First-principles data

rev-vdW-DF2 on r2SCAN+rVV10 geometries run on one yttrium atom on free-standing monolayer 1H-MoTe2 with oxygen in place of one tellurium of the upper face (remark: not checked against measurements; assumes that the spin changes freely; at its deepest site the atom has taken the place of one Mo, which it pushed off) finished: permeation barrier across the sheet, referenced to the lowest-energy site = 2.94 eV
rev-vdW-DF2 on r2SCAN+rVV10 geometries run on one Nb atom on suspended single-layer 1H-MoTe2 containing one Mo vacancy (remark: not checked against measurements; leaving the opening costs more) finished: permeation barrier across the sheet, referenced to the lowest-energy site = 7.20 eV